According to LAK on r2SCAN geometries, an O atom (bonded to 3 In; 3.19 Å from the defect) at interstitial H (charge -1; as a hydroxyl; nearest metals Zn at 2.5 Å, In at 2.8 Å, In at 3.0 Å, In at 3.1 Å and Zn at 3.2 Å) in non-crystalline In–Ga–Zn oxide with [In]:[Ga]:[Zn] = 2:1:2 (remark: such values missed their lab check; a learned potential made the glass; metals trap two of the electrons, and in HSE06 such forms are almost never as stable as charge +1) has a ¹⁷O C_Q of 2.66 MHz.

According to LAK on r2SCAN geometries, an O atom (bonded to 2 In and 1 Ga; to 3 In and 1 Ga without the defect; 3.73 Å from the defect) at interstitial H (charge -1; as a hydroxyl; nearest metals Ga at 2.3 Å, In at 2.5 Å, In at 2.5 Å, In at 2.8 Å and Ga at 3.1 Å) in amorphous In-Ga oxide (In:Ga = 1:2) (remark: such values missed their lab check; a learned potential made the glass; metals trap two of the electrons, and in HSE06 such forms are almost never as stable as charge +1; includes a lasting rearrangement of the glass) has a ¹⁷O C_Q of 4.06 MHz.